Simulation summary

compound; symmetry; lab value; functional; result
Hf3Bi4Y3Ca2O8; Amm2; -; PBEsol; "mass density 8.35 g cm⁻³; energy relative to competing phases 23 meV atom⁻¹; DOS at EF 0.14 per eV per atom"
Sn2NiTl2Cs2Te9; Fmmm; -; r2SCAN+rVV10; "mass density 6.24 g cm⁻³; energy relative to competing phases 64 meV atom⁻¹; cohesive energy per atom 2.98 eV/atom"
MoSr3O6; P2_1/c; -; r²SCAN; "mass density 5.14 g cm⁻³; energy relative to competing phases 13 meV atom⁻¹; cohesive energy per atom 5.67 eV/atom"
Sc4Si3; I-43d; -; r²SCAN; "mass density 3.20 g cm⁻³; energy relative to competing phases 63 meV atom⁻¹; cohesive energy per atom 5.07 eV/atom; DOS at EF 0.13 per eV per atom"
ordered Ge3Sb1.5As0.5; R3m; -; HSE06+D3; "mass density 5.91 g cm⁻³; energy relative to competing phases 92 meV atom⁻¹"
SnWO4; P-1; -; r2SCAN+rVV10; "mass density 6.93 g cm⁻³; energy relative to competing phases 68 meV atom⁻¹; cohesive energy per atom 5.88 eV/atom"
PdSiS; P2_13; -; r2SCAN+rVV10; "mass density 5.66 g cm⁻³; energy relative to competing phases 184 meV atom⁻¹; cohesive energy per atom 4.65 eV/atom"
ZnGeO3; Pca2_1; -; r²SCAN; "mass density 6.59 g cm⁻³; energy relative to competing phases 93 meV atom⁻¹; cohesive energy per atom 4.45 eV/atom"
SnNiMn; F-43m; -; r²SCAN; "mass density 7.52 g cm⁻³; energy relative to competing phases -5 meV atom⁻¹; cohesive energy per atom 3.91 eV/atom; DOS at EF 0.60 per eV per atom"
AlSiCN; Pmn2_1; -; r²SCAN; "mass density 3.24 g cm⁻³; energy relative to competing phases 53 meV atom⁻¹; cohesive energy per atom 6.08 eV/atom"
Nb6InAs; F4132; -; r2SCAN+rVV10; "mass density 8.77 g cm⁻³; energy relative to competing phases 56 meV atom⁻¹; cohesive energy per atom 6.01 eV/atom; DOS at EF 1.27 per eV per atom"
AgAl2Si2As5; P21; -; r²SCAN; "mass density 4.39 g cm⁻³; energy relative to competing phases 47 meV atom⁻¹; cohesive energy per atom 3.64 eV/atom"
Hf5MgN6; C2/m; -; r²SCAN; "mass density 12.19 g cm⁻³; energy relative to competing phases 22 meV atom⁻¹; cohesive energy per atom 7.08 eV/atom; DOS at EF 0.23 per eV per atom"
AgHf3; Pm-3m; -; r²SCAN; "mass density 12.96 g cm⁻³; energy relative to competing phases 221 meV atom⁻¹; cohesive energy per atom 5.35 eV/atom; DOS at EF 1.70 per eV per atom"
SnZnBaS4; Ama2; SnZnBaS4 (Fdd2): density 3.99 g/cm³ (calculated from lattice parameters); r2SCAN+rVV10; "mass density 4.01 g cm⁻³; energy relative to competing phases 17 meV atom⁻¹; cohesive energy per atom 4.05 eV/atom"
Os5Zr4Sc; P4/m; -; r²SCAN; "mass density 13.05 g cm⁻³; energy relative to competing phases 0 meV atom⁻¹; cohesive energy per atom 7.36 eV/atom; DOS at EF 0.20 per eV per atom"
Mg7Si8O24; C2/m; -; r²SCAN; "mass density 2.86 g cm⁻³; energy relative to competing phases 50 meV atom⁻¹; cohesive energy per atom 5.95 eV/atom"
Ni5Cu4Be4Ge; P4/mmm; -; r²SCAN; "mass density 7.67 g cm⁻³; energy relative to competing phases 91 meV atom⁻¹; cohesive energy per atom 4.34 eV/atom; DOS at EF 0.34 per eV per atom"
CaSr4Ba; P-3m1; -; r²SCAN; "mass density 2.67 g cm⁻³; energy relative to competing phases 33 meV atom⁻¹; cohesive energy per atom 1.86 eV/atom; DOS at EF 1.20 per eV per atom"
Ti3HfN; Pmn2_1; -; r²SCAN; "mass density 7.18 g cm⁻³; energy relative to competing phases 53 meV atom⁻¹; cohesive energy per atom 5.88 eV/atom; DOS at EF 0.59 per eV per atom"
MoMgO4; P-1; -; r²SCAN; "mass density 2.87 g cm⁻³; energy relative to competing phases 26 meV atom⁻¹; cohesive energy per atom 5.58 eV/atom"
TiMgRb3Br9; P6_3; -; r²SCAN; "mass density 3.81 g cm⁻³; energy relative to competing phases 14 meV atom⁻¹; cohesive energy per atom 3.21 eV/atom"
ZrRaO3; Pm-3m; -; r²SCAN; "mass density 7.93 g cm⁻³; energy relative to competing phases -53 meV atom⁻¹; cohesive energy per atom 6.65 eV/atom"
Mo3Ti4; R-3; -; r²SCAN; "mass density 7.08 g cm⁻³; energy relative to competing phases 25 meV atom⁻¹; cohesive energy per atom 5.17 eV/atom; DOS at EF 1.16 per eV per atom"